DFT results

the gas-phase dissociative electron attachment e⁻ + ScH2(NH2) → ScH2 + NH2⁻ was studied in CCSD(T)//ωB97X-D3(BJ) (remark: not checked against measurements), where its thermochemical threshold Eth(0 K) equals 3.85 eV.

Within r²SCAN, an O atom (bonded to 4 In; 3.92 Å from the defect) at an O vacancy holding one H (charge -1; as H on metal; the missing O was bonded to 3 In; nearest metals In at 2.1 Å, In at 2.2 Å, In at 2.4 Å, Ga at 2.9 Å and In at 3.5 Å) in amorphous In-Ga-Zn oxide (In:Ga:Zn = 10:1:1) (remark: not checked against measurements; a learned potential made the glass; it may ionize in a larger cell; metals trap two of the electrons, and in HSE06 such forms are almost never as stable as charge +1; includes a lasting rearrangement of the glass; without the cell's charged background, about 0.2 eV higher per unit of positive charge; with the core hole its sign may differ) is found to have an initial-state ΔBE(O 1s) vs. the O mean in the defect-free film of 0.04 eV and an O 1s binding energy shift in the initial-state approximation, relative to the same atom without the defect of -0.39 eV.

the gas-phase dissociative ionization e⁻ + SiH3(NHMe) → SiH2(NHMe) + H⁺ + 2 e⁻ was studied in PBE0-D3(BJ)//ωB97X-D3(BJ) (remark: not checked against measurements), where its thermochemical threshold Eth(0 K) equals 17.24 eV.

Within r2SCAN (VASP), Ga substituting for Si at an extrinsic stacking fault (ESF) on (111) in Si [Fd-3m] (charge state -1, relative to its bulk site) (remark: not checked against measurements) is found to have an E_seg (cubic stacking, 1.2 Å from the fault midplane) of -0.009 eV, a site energy ΔE in a hexagonal (ABA) stacking environment, 2.0 Å from the central plane of the planar defect of -0.026 eV, a site energy ΔE in a hexagonal (ABA) stacking environment, 4.3 Å from the central plane of the planar defect of -0.028 eV, an E_seg (cubic stacking, 5.1 Å from the fault midplane) of -0.005 eV and an E_seg (cubic stacking, 13.8 Å from the fault midplane) of 0.000 eV.

A Zn atom (neighbours O at 1.89, 1.95, 1.95 and 2.11 Å; nearest metal Zn at 2.81 Å; 2.24 Å from the defect) at an O vacancy (charge +2; the missing O was bonded to 1 Ga and 3 Zn; nearest metals Ga at 2.1 Å, Zn at 2.2 Å, Zn at 2.2 Å, Zn at 2.2 Å and Ga at 3.0 Å) in a-Ga-Zn-O (cation ratio Ga:Zn = 1:1) was studied in LAK ΔSCF on r2SCAN geometries (remark: not checked against measurements; a learned potential made the glass; includes a lasting rearrangement of the glass; without the cell's charged background, about 0.2 eV higher per unit of positive charge), where its Zn 2p core-level shift (CLS) from the mean Zn binding energy in the pristine film equals 0.07 eV.

Within DD-PBE0, interstitial O in amorphous In-Ga-Zn-O with an In:Ga:Zn atomic ratio of 5:1:6 (electron chemical potential at the CBM, ½O2 as the reservoir) (remark: a learned potential made the glass; not checked against measurements, and a related check on crystals missed) is found to have a formation energy standard deviation among defect sites, charge 0 of 0.29 eV and a formation energy standard deviation among defect sites, charge -2 of 0.34 eV.

The reaction Ru(chd)(CO)3 → RuC9H8O3(NH2)* (in which the surface's Si-N bond parts, with what it took from the surface in brackets; Ru(chd)(CO)3 = tricarbonyl(1,3-cyclohexadiene)ruthenium) at a full inhibitor layer of acetylacetone (enol) (bound by Hacac + NH2* → C5H7O2* + NH3; 3.4 per nm²) on amorphous Si3N4, surface groups: 4.3 NH2/nm² + 4.3 NH/nm² (1.16 nm² surface unit cell) was studied in rev-vdW-DF2//r2SCAN+rVV10 (remark: not checked against measurements; from a constrained structure, not a true saddle; its edge-sharing tetrahedra may be unusually reactive; one patch of a glass that a learned potential made; the slab has a lower form), where its ETS relative to the separated reactants equals 3.95 eV, its ΔE‡ (from the adsorbed state) equals 4.50 eV and its transition-state destabilization by the inhibitor (positive if raised), inhibited minus uninhibited surface at their respective best sites equals 3.01 eV.

One CO molecule in amorphous SiOCN with 11 at.% H (Si40O40N18C10H14 model) (at one cell's bottleneck, in a ring of 9 Si, 3 C, 3 N and 3 O atoms, centred 2.23 Å from the nearest atom of the undisturbed glass, closest contact O to H 2.38 Å) was studied in r2SCAN+rVV10 (remark: the glass is a bond-switching model; for the intact gas, which may also react with the glass; the barrier is only a lower bound for its path), where its hop length d over the migration barrier equals 4.7 Å, its maximum host-atom displacement between the endpoints of the migration step equals 0.2 Å, its activation energy for that single hop out of the shallower well (coarser computational settings) equals 0.05 eV and its Em of that single hop from its lower-energy site (coarser settings) equals 0.96 eV.